At the r2SCAN+rVV10 level, the reaction SiH2Cl2(g) → SiHCl2* + H* (dissociative adsorption) at two neighbouring top atoms (bare Si and bare Si) on H/Si(111) surface, H-covered everywhere but the reaction site (1.15 nm² cell) shows a d(Si–Si) at the TS (bond formed) of 2.96 Å, a d(H–Si) at the TS (bond formed) of 2.11 Å, a d(Si–H) at the TS (bond cleaved) of 1.56 Å and a lower limit of the transition-state imaginary frequency of 257 cm^-1.